[LDA (VWN)] CuMo3 (R-3m, No. 166): DOS near EF (about ±0.2 eV) = 1.043 states/eV per atom
[DFT (PBE)] KYGa2Sb2 (Pmm2): DOS near EF (about ±0.2 eV) = 0.354 states/eV per atom
[vdW-DF-cx] AgCu (P3m1, No. 156): DOS near EF (about ±0.2 eV) = 0.276 states/eV per atom, mean Fermi velocity ⟨vF⟩ = 11.64 10⁵ m/s
[DFT (PBE)] LaI2, sheet: DOS near EF (about ±0.2 eV) = 0.382 states/eV per atom
[RPBE] Ti4Ga3Al (Pmmm, No. 47): DOS near EF (about ±0.2 eV) = 0.806 states/eV per atom
[r2SCAN meta-GGA] Au3Ga (Pm-3m): DOS near EF (about ±0.2 eV) = 0.344 states/eV per atom, mean Fermi velocity ⟨vF⟩ = 9.957 10⁵ m/s
[LAK] ScTaAl2 (Pmn21, No. 31), ε_biax = +2% in the (001) plane, all other strains zero: DOS near EF (about ±0.2 eV) = 0.539 states/eV per atom
[DFT (PBE)] SrIn2 (P63/mmc, No. 194), uniaxial strain ∥ [1-100]: +1%: DOS near EF (about ±0.2 eV) = 0.178 states/eV per atom, ΔE vs. the undeformed cell = 0.547 meV per atom, uniaxial stress (+ tensile, − compressive) = 0.566 GPa
[DFT (PBEsol)] Ba2FeNbO6 (P4/mmm), +2.4% uniaxial strain along [001] (remark: not the ground state): DOS near EF (about ±0.2 eV) = 0.247 states/eV per atom, spin polarization ratio near the Fermi energy = -46.74 %, largest atomic spin magnetic moment = 3.092 μ_B, ΔE vs. the undeformed cell = 2.897 meV per atom, uniaxial stress (+ tensile, − compressive) = 2.879 GPa
[DFT (PBE)] Ti4C3N (Pm-3m, No. 221), in the Hf4C3N lattice: DOS near EF (about ±0.2 eV) = 0.288 states/eV per atom, polycrystalline shear modulus in the Voigt-Reuss-Hill approximation = 96.60 GPa, Hill Young's modulus EH = 216.7 GPa, c11 = 166.5 GPa, c12 = 59.94 GPa, c44 = 143.8 GPa
[RPBE] PbSnCdSe3 (I4mm, No. 107), in the PbSnCdS3 lattice: DOS near EF (about ±0.2 eV) = 0.075 states/eV per atom
[DFT (PBEsol)] PtNiSi (Pm): DOS near EF (about ±0.2 eV) = 0.231 states/eV per atom
[DFT (PBEsol)] YbSi (Cmcm, No. 63), uniaxial strain ∥ [100]: +1.6% (remark: doubtful: two programs disagree under PBEsol): DOS near EF (about ±0.2 eV) = 0.398 states/eV per atom, mean Fermi velocity ⟨vF⟩ = 3.623 10⁵ m/s, ΔE vs. the undeformed cell = 1.503 meV per atom
[WC] Na3Au (Fm-3m, No. 225): DOS near EF (about ±0.2 eV) = 0.286 states/eV per atom, mean Fermi velocity ⟨vF⟩ = 8.009 10⁵ m/s
[WC] fluorite-type PtSn2: DOS near EF (about ±0.2 eV) = 0.355 states/eV per atom, mean Fermi velocity ⟨vF⟩ = 8.780 10⁵ m/s
[DFT (PBE)] WMoN2 (P-3m1, No. 164), uniaxial strain ∥ [0001]: +1%: DOS near EF (about ±0.2 eV) = 0.448 states/eV per atom, mean Fermi velocity ⟨vF⟩ = 7.261 10⁵ m/s
[WC] BiAs (P63/mmc) (remark: doubtful): DOS near EF (about ±0.2 eV) = 0.349 states/eV per atom
[DFT (PBEsol)] IrSi2 (Fm-3m, No. 225), uniaxial strain ∥ [001]: -2.4%: DOS near EF (about ±0.2 eV) = 0.338 states/eV per atom, mean Fermi velocity ⟨vF⟩ = 8.124 10⁵ m/s, ΔE vs. the undeformed cell = 0.567 meV per atom, uniaxial stress (+ tensile, − compressive) = -0.858 GPa
[DFT (PBEsol)] ZrTiN2 (R-3m): DOS near EF (about ±0.2 eV) = 0.400 states/eV per atom, mean Fermi velocity ⟨vF⟩ = 6.636 10⁵ m/s
[r2SCAN meta-GGA] GeS (F-43m), at 2 GPa: DOS near EF (about ±0.2 eV) = 0.157 states/eV per atom, mean Fermi velocity ⟨vF⟩ = 3.530 10⁵ m/s, enthalpy referenced to the rock salt (B1) polymorph = 406.4 meV per atom
[SCAN] ZrTi2MoN4 (R3m, No. 160), P = 1.5 GPa: DOS near EF (about ±0.2 eV) = 0.442 states/eV per atom
[DFT (PBEsol)] PdCuSn8 (C222, No. 21): DOS near EF (about ±0.2 eV) = 0.401 states/eV per atom
[DFT (PBEsol)] SrCuOSe (Cmcm, No. 63): DOS near EF (about ±0.2 eV) = 0.280 states/eV per atom, polycrystalline shear modulus in the Voigt-Reuss-Hill approximation = 21.56 GPa, Hill Young's modulus EH = 56.71 GPa
[DFT (PBEsol)] ZrNbC2 (Pmmn): DOS near EF (about ±0.2 eV) = 0.317 states/eV per atom